Calculated properties

## Ga2In2P3Sb (space group Cmm2)
PBE results
formation energy: -0.25 eV atom⁻¹

## NdMnO3 (space group Pm-3m)
PBEsol results
remark: not the ground state
formation energy: -2.58 eV atom⁻¹

## Mn4CdP4S (space group I4/mmm)
MACE-MPA-0 (machine-learned potential) results
formation energy: -0.04 eV atom⁻¹

## In4NPAs2 (space group R3m)
PET-OMat-S (machine-learned potential) results
formation energy: -0.02 eV atom⁻¹

## Sn3Si4C5Ge2 (space group Cm)
PBEsol results
formation energy: 0.38 eV atom⁻¹

## Ba2SrHf3O9 (space group P-3m1)
r2SCAN results
remark: doubtful: it includes the strain energy of another functional's geometry
formation energy: -3.72 eV atom⁻¹

## Ti2VWSi8 (space group C222)
LAK results
remark: doubtful: it includes the strain energy of another functional's geometry
formation energy: -0.34 eV atom⁻¹

## Ge2S2SeTe (space group P3m1)
vdW-DF-cx results
remark: doubtful: it includes the strain energy of another functional's geometry
formation energy: -0.19 eV atom⁻¹

## V2S2SeTe (space group P3m1)
r²SCAN+rVV10 results
remark: doubtful: it includes the strain energy of another functional's geometry
formation energy: -0.84 eV atom⁻¹

## Ba2Hf2P3Br3 (space group P-6m2)
PBEsol results
formation energy: -1.26 eV atom⁻¹

## InSc2YN4 (space group I-4m2)
r2SCAN results
formation energy: -1.51 eV atom⁻¹

## strontium metaniobate (SrNb2O6) (space group P4/mmm)
MACE-MPA-0 (machine-learned potential) results
formation energy: -2.91 eV atom⁻¹

## Ti3WSi2Ge2 (space group Pm)
SevenNet-0 (machine-learned potential) results
remark: doubtful: it relaxed to a cell whose proportions differ from the given one's by over 8%
formation energy: -0.51 eV atom⁻¹

## RbCsBr8 (space group Pc)
PBE results
formation energy: -0.91 eV atom⁻¹

## SnZn2GeO6 (space group R3)
LDA results
formation energy: -1.87 eV atom⁻¹

## TaSiCSn (space group P3m1)
r2SCAN results
remark: doubtful: it includes the strain energy of another functional's geometry
formation energy: 0.51 eV atom⁻¹